With DFT-r2SCAN, we obtain for VRh3Ge2 in Imma a V 3d partial density of states at the Fermi level per eV per V atom of 0.86, a Rh 4d partial density of states at the Fermi level per eV per Rh atom of 0.26, a Ge 4s partial density of states at the Fermi level per eV per Ge atom of 0.026 and a Ge 4p partial density of states at the Fermi level per eV per Ge atom of 0.10.
With DFT-r2SCAN, we obtain for W2Cu3Ga8 in I-43d a W 5d partial density of states at the Fermi level per eV per W atom of 0.42, a Cu 3d partial density of states at the Fermi level per eV per Cu atom of 0.063, a Ga 4s partial density of states at the Fermi level per eV per Ga atom of 0.017 and a Ga 4p partial density of states at the Fermi level per eV per Ga atom of 0.21.
With DFT-r2SCAN, we obtain for Ca8Pd2Ga in Cm a Ca 3d partial density of states at the Fermi level per eV per Ca atom of 0.43, a Pd 4d partial density of states at the Fermi level per eV per Pd atom of 0.051, a Ga 4s partial density of states at the Fermi level per eV per Ga atom of 0.016 and a Ga 4p partial density of states at the Fermi level per eV per Ga atom of 1.01.
With DFT-r2SCAN, we obtain for Ca3Al5 in Cmcm a Ca 3d partial density of states at the Fermi level per eV per Ca atom of 0.25 and an Al 3p partial density of states at the Fermi level per eV per Al atom of 0.25.
Calculations on Y2Ga2Al in P4/mbm with DFT-r2SCAN yield an Y 4d partial density of states at the Fermi level per eV per Y atom of 0.75, a Ga 4s partial density of states at the Fermi level per eV per Ga atom of 0.033, a Ga 4p partial density of states at the Fermi level per eV per Ga atom of 0.38 and an Al 3p partial density of states at the Fermi level per eV per Al atom of 0.19.
With DFT-r2SCAN, we obtain for La5Ir2Ge in I4/mcm a La 5d partial density of states at the Fermi level per eV per La atom of 0.87, a La 4f partial density of states at the Fermi level per eV per La atom of 0.093, an Ir 5d partial density of states at the Fermi level per eV per Ir atom of 0.27, a Ge 4s partial density of states at the Fermi level per eV per Ge atom of 0.033 and a Ge 4p partial density of states at the Fermi level per eV per Ge atom of 0.25.
With DFT-r2SCAN, we obtain for NiPdZn2 in Fm-3m a Ni 3d partial density of states at the Fermi level per eV per Ni atom of 0.86, a Pd 4d partial density of states at the Fermi level per eV per Pd atom of 0.30 and a Zn 3d partial density of states at the Fermi level per eV per Zn atom of 0.008.
Calculations on MgRhPt6 in P4/mmm with DFT-r2SCAN yield a Rh 4d partial density of states at the Fermi level per eV per Rh atom of 1.99 and a Pt 5d partial density of states at the Fermi level per eV per Pt atom of 1.09.
Calculations on La2Pd5Ga4 in Fmmm with DFT-r2SCAN yield a La 5d partial density of states at the Fermi level per eV per La atom of 1.00, a La 4f partial density of states at the Fermi level per eV per La atom of 0.10, a Pd 4d partial density of states at the Fermi level per eV per Pd atom of 0.30, a Ga 4s partial density of states at the Fermi level per eV per Ga atom of 0.048 and a Ga 4p partial density of states at the Fermi level per eV per Ga atom of 0.50.
With DFT-r2SCAN, we obtain for Mo6RuGa in Pm-3 a Mo 4d partial density of states at the Fermi level per eV per Mo atom of 1.02, a Ru 4d partial density of states at the Fermi level per eV per Ru atom of 1.41, a Ga 4s partial density of states at the Fermi level per eV per Ga atom of 0.079 and a Ga 4p partial density of states at the Fermi level per eV per Ga atom of 0.25.
Calculations on SrFeGe in P4/nmm with DFT-r2SCAN yield a Sr 4d partial density of states at the Fermi level per eV per Sr atom of 0.039, a Fe 3d partial density of states at the Fermi level per eV per Fe atom of 0.044, a Ge 4s partial density of states at the Fermi level per eV per Ge atom of 0.001 and a Ge 4p partial density of states at the Fermi level per eV per Ge atom of 0.045.
Calculations on Mg5Ag6Au in Immm with DFT-r2SCAN yield an Ag 4d partial density of states at the Fermi level per eV per Ag atom of 0.028 and an Au 5d partial density of states at the Fermi level per eV per Au atom of 0.056.
With DFT-r2SCAN, we obtain for VNi6Sn in P4/mmm a V 3d partial density of states at the Fermi level per eV per V atom of 1.19, a Ni 3d partial density of states at the Fermi level per eV per Ni atom of 0.48, a Sn 5s partial density of states at the Fermi level per eV per Sn atom of 0.010 and a Sn 5p partial density of states at the Fermi level per eV per Sn atom of 0.51.
With DFT-r2SCAN, we obtain for Y4C2F in Imma an Y 4d partial density of states at the Fermi level per eV per Y atom of 0.62, a C 2p partial density of states at the Fermi level per eV per C atom of 0.050 and a F 2p partial density of states at the Fermi level per eV per F atom of 0.023.
With DFT-r2SCAN, we obtain for Y3NiGa2 in Pnma an Y 4d partial density of states at the Fermi level per eV per Y atom of 0.83, a Ni 3d partial density of states at the Fermi level per eV per Ni atom of 0.53, a Ga 4s partial density of states at the Fermi level per eV per Ga atom of 0.013 and a Ga 4p partial density of states at the Fermi level per eV per Ga atom of 0.69.
With DFT-r2SCAN, we obtain for Sr2Pd3CuSi2 in P3m1 a Sr 4d partial density of states at the Fermi level per eV per Sr atom of 0.36, a Pd 4d partial density of states at the Fermi level per eV per Pd atom of 0.26, a Cu 3d partial density of states at the Fermi level per eV per Cu atom of 0.14 and a Si 3p partial density of states at the Fermi level per eV per Si atom of 0.69.
Calculations on Eu2FeSbO6 in C2/m with r2SCAN+U yield a Eu 5d partial density of states at the Fermi level per eV per Eu atom of 0.046, a Eu 4f partial density of states at the Fermi level per eV per Eu atom of 4.39, a Fe 3d partial density of states at the Fermi level per eV per Fe atom of 0.41, a Sb 5s partial density of states at the Fermi level per eV per Sb atom of 0.003, a Sb 5p partial density of states at the Fermi level per eV per Sb atom of 0.002 and an O 2p partial density of states at the Fermi level per eV per O atom of 0.053.
Calculations on ScHfCu2Al4 in Amm2 with DFT-r2SCAN yield a Sc 3d partial density of states at the Fermi level per eV per Sc atom of 1.03, a Hf 5d partial density of states at the Fermi level per eV per Hf atom of 1.15, a Cu 3d partial density of states at the Fermi level per eV per Cu atom of 0.13 and an Al 3p partial density of states at the Fermi level per eV per Al atom of 0.26.
Calculations on G-phase Zr6Ni7Al16 with DFT-r2SCAN yield a Zr 4d partial density of states at the Fermi level per eV per Zr atom of 1.01, a Ni 3d partial density of states at the Fermi level per eV per Ni atom of 0.26 and an Al 3p partial density of states at the Fermi level per eV per Al atom of 0.20.
With DFT-r2SCAN, we obtain for La3Ni6Zn5 in Immm a La 5d partial density of states at the Fermi level per eV per La atom of 0.80, a La 4f partial density of states at the Fermi level per eV per La atom of 0.095, a Ni 3d partial density of states at the Fermi level per eV per Ni atom of 0.53 and a Zn 3d partial density of states at the Fermi level per eV per Zn atom of 0.011.
With DFT-r2SCAN, we obtain for SrPd4Si4 in I4/m a Sr 4d partial density of states at the Fermi level per eV per Sr atom of 0.27, a Pd 4d partial density of states at the Fermi level per eV per Pd atom of 0.055 and a Si 3p partial density of states at the Fermi level per eV per Si atom of 0.14.
With DFT-r2SCAN, we obtain for Y2FeGa3 in P63/mmc an Y 4d partial density of states at the Fermi level per eV per Y atom of 0.67, a Fe 3d partial density of states at the Fermi level per eV per Fe atom of 0.89, a Ga 4s partial density of states at the Fermi level per eV per Ga atom of 0.038 and a Ga 4p partial density of states at the Fermi level per eV per Ga atom of 0.20.
With DFT-r2SCAN, we obtain for Hf2CoIr2CuGa2 in P-4m2 a Hf 5d partial density of states at the Fermi level per eV per Hf atom of 0.52, a Co 3d partial density of states at the Fermi level per eV per Co atom of 0.35, an Ir 5d partial density of states at the Fermi level per eV per Ir atom of 0.35, a Cu 3d partial density of states at the Fermi level per eV per Cu atom of 0.19, a Ga 4s partial density of states at the Fermi level per eV per Ga atom of 0.032 and a Ga 4p partial density of states at the Fermi level per eV per Ga atom of 0.30.
With DFT-r2SCAN, we obtain for Ru3RhAl4 in P4/mmm a Ru 4d partial density of states at the Fermi level per eV per Ru atom of 1.34, a Rh 4d partial density of states at the Fermi level per eV per Rh atom of 0.34 and an Al 3p partial density of states at the Fermi level per eV per Al atom of 0.14.